DFT results

1. skutterudite Ru₄SrSb₁₂: optB88-vdW electronic density of states near the Fermi level (within about 0.4 eV) 0.663 states/eV per atom
2. TiNbMo2 (Fm-3m): r²SCAN electronic density of states near the Fermi level (within about 0.2 eV) 1.137 states/eV per atom, average band velocity magnitude at E_F 5.044 10⁵ m/s
3. Ba5Bi3O (Fmmm), neutral Bi vacancy (site 3 of 3), 36-atom cell, from the pure elements: AM05 (remark: doubtful: it includes the strain energy of another functional's geometry) E_form 1.6 eV
4. V₇Ta₆(101̄1) surface (R3̄m), t_film = 8.5 Å: r²SCAN work function 4.0 eV